DFT results

compound & functional & remark & adsorption energy from the free atom (negative if bound) [eV] \\
\hline
single adatom of Ru on Cu(111) with one quarter of its top-layer sites taken by Sn & r²SCAN+rVV10 & this method missed its lab check on metal adatoms; functionals disagree on its spin; the added element's arrangement is assumed & -3.911 \\
adsorbed Rh monomer on fully H-capped Si(111) (one H per topmost Si) & PBEsol & the same calculation in r2SCAN+rVV10 missed its lab check on metal adatoms; it lies within the top layers, so is no ordinary adatom & -5.760 \\
Pd adatom on Pd(1 ML)/Mo(110), pseudomorphic & PBEsol & the same calculation in r2SCAN+rVV10 missed its lab check on metal adatoms; the added element's arrangement is assumed & -3.362 \\
adsorbed Cu monomer on S-modified Ru(0001) (¼ ML S) & PBEsol & the same calculation in r2SCAN+rVV10 missed its lab check on metal adatoms; the added element's arrangement is assumed & -3.364 \\